transition-state theory on optB88-vdW//r2SCAN+rVV10 predicts that the reaction Ru(EtCp)2 → C14H17Ru* + H* (by C-H scission; Ru(EtCp)2 = bis(ethylcyclopentadienyl)ruthenium) at a full inhibitor layer of methanesulfonic acid (bound by MeSO3H → CH3SO3* + ½ H2; 5.4 per nm²), less one molecule per cell, on bare Cu(111) surface (in-plane cell area 1.48 nm², pressure of the gas 10 Pa) (remark: not checked against measurements; the inhibitors move aside, over an unknown barrier; the reference layer relaxed to a lower form; with estimated vibrations) has a Arrhenius activation energy of the reaction from the adsorbed state (250 °C) of 1.72 eV, a log10 of the rate constant of the reaction from the adsorbed state in s⁻¹ (250 °C) of -2.7, a log10 of the reverse rate constant in s⁻¹ (250 °C) of 8.5 and a log10 of the reaction probability per collision (250 °C) of -12.3.

HSE06 on r2SCAN geometries gives an O atom (bonded to 3 In and 1 Zn at 2.02 to 2.40 Å) in amorphous In-Ga-Zn-O (In:Ga:Zn = 5:1:3) (melt-quench model no. 1, without defects) (remark: such values missed their lab check; a learned potential made the glass) a quadrupole coupling C_Q of ¹⁷O of 3.41 MHz.